{"compound": "t-HfO₂", "system": "lanthanum replacing hafnium (La_Hf)", "method": "DFT (r2SCAN)", "remark": "this charge state isn't settled", "m_loc(La), q = -2, PAW-sphere projection [μB]": 0.06}
{"compound": "BH₂ adsorbed on Mo(110) already carrying 10.7 O adatoms per square nanometre", "system": "slab cell with a surface area of 1.12 nm²", "method": "rev-vdW-DF2", "remark": "the layer rearranges into a higher form than its reference, and a lower one may exist; the layer has a lower arrangement that the search missed", "net atoms-in-molecules (AIM) charge of the adsorbate [e]": -0.57, "Δφ on adsorption [eV]": 0.18, "highest-frequency harmonic mode of the adsorbate [cm⁻¹]": 2478}